DFT results

Na2SrRu12O24 in I4/m
functional: DFT (r2SCAN)
density: 6.92 g/cm³
decomposition energy (negative if stable): 28 meV/atom
cohesive energy: 5.08 eV atom⁻¹
density of states at the Fermi level: 0.25 per eV per atom

Re2TiBa3O9 in Amm2
functional: r2SCAN+U
density: 8.28 g/cm³

CuNaC2 in P4/mmm
functional: DFT (r2SCAN)
density: 2.69 g/cm³
decomposition energy (negative if stable): 282 meV/atom
cohesive energy: 4.77 eV atom⁻¹

CdRb2SiTe4 in I-42m
functional: r2SCAN+rVV10
density: 4.94 g/cm³
decomposition energy (negative if stable): -28 meV/atom
cohesive energy: 2.98 eV atom⁻¹

post-perovskite IrNaO3
functional: DFT-PBE
density: 7.50 g/cm³
decomposition energy (negative if stable): -75 meV/atom
cohesive energy: 4.62 eV atom⁻¹
density of states at the Fermi level: 0.52 per eV per atom

Cs4Ni3IrO8 in C2/m
functional: DFT (r2SCAN)
density: 5.27 g/cm³
decomposition energy (negative if stable): 41 meV/atom
cohesive energy: 4.17 eV atom⁻¹

KAsSeS in Pm
functional: rev-vdW-DF2
density: 3.14 g/cm³
decomposition energy (negative if stable): 32 meV/atom

Cs2LiCo(CN)6 in Fm-3m
functional: DFT (r2SCAN)
density: 2.83 g/cm³
decomposition energy (negative if stable): 49 meV/atom
cohesive energy: 5.39 eV atom⁻¹

Sn2Co2Ti in P-3m1
functional: DFT (r2SCAN)
density: 8.26 g/cm³
cohesive energy: 4.27 eV atom⁻¹
density of states at the Fermi level: 0.079 per eV per atom

MoTaC2 in P63/mmc
functional: DFT-PBE
density: 11.31 g/cm³
decomposition energy (negative if stable): 215 meV/atom
cohesive energy: 7.69 eV atom⁻¹
density of states at the Fermi level: 0.49 per eV per atom

Co2FeTi in Fm-3m
functional: DFT (r2SCAN)
density: 7.46 g/cm³
decomposition energy (negative if stable): 7 meV/atom
cohesive energy: 5.01 eV atom⁻¹
density of states at the Fermi level: 0.46 per eV per atom

KCaBi in Pnma
functional: r2SCAN+rVV10
density: 4.29 g/cm³
cohesive energy: 2.77 eV atom⁻¹